Simulation summary

compound  space group  theory  K_0 [GPa]  measured
palmierite-type Ba3Nb2O8  -  r2SCAN  74  -
ilmenite-type MnSnO3  -  r2SCAN+U  159  MnSnO3 (perovskite, Pnma): bulk modulus = 196 GPa (powder, isothermal, high-pressure phase, extrapolated to zero pressure, K' assumed 4, diamond anvil cell XRD)
BaRh12B6  R-3m  r2SCAN  215  -
Ba2CaSeO6  Fm-3m  r2SCAN  123  -
Ba3VO6  Cmc21  r2SCAN+U  51  -
Ti4GeSb2  I4/mcm  r2SCAN  91  -
AgCdGaTe3  Cc  r2SCAN+rVV10  46  -
Fe8Co2Cu  C2/m  r2SCAN  180  -